According to PET-MAD-S 1.6 (machine-learned potential), Ti2MoAlN2 (Imm2) (at 8 GPa) has a V/N of 12 Å3/atom.
According to DFT (LDA), TiPtSi (Pnma) has a V/N of 14 Å3/atom.
At the DFT (r2SCAN) level, Rb2CsTeH (P4/mmm) shows a V/N of 38 Å3/atom.
According to rVV10, SnPb3F4Br4 (Cm) has a V/N of 27 Å3/atom.
According to N12, MgAlGaSnAs4 (I-4) (at 3 GPa) has a V/N of 24 Å3/atom.
At the PET-OMAD-S (machine-learned potential) level, Sr3Ga2As4 (C2/m) shows a V/N of 26 Å3/atom.
According to DFT (r2SCAN), Y2In3Ga3P8 (P3m1) has a V/N of 25 Å3/atom.
At the BEEF-vdW level, LaNaOTe (P4/nmm) shows a V/N of 25 Å3/atom.